DFT results

| Crystal | Theory | Lattice thermal conductivity along a at 300 K by the Boltzmann equation in r2SCAN [W/(m K)] | Lattice thermal conductivity along b at 300 K by the Boltzmann equation in r2SCAN [W/(m K)] | Lattice thermal conductivity along c at 300 K by the Boltzmann equation in r2SCAN [W/(m K)] | Free path beyond which half of the heat is carried at 300 K by the Boltzmann equation in r2SCAN [nm] | Mean lattice thermal conductivity with one isotope of each element at 300 K by the Boltzmann equation in r2SCAN [W/(m K)] | Share of the heat-carrying phonons' scattering that is by four-phonon collisions at 300 K by the Boltzmann equation in r2SCAN [%] |
|---|---|---|---|---|---|---|---|
| stannite Cu2HgGeS4 | DFT (r2SCAN) | 2.12 | 2.12 | 1.14 | 52.6 | 1.80 | 28.2 |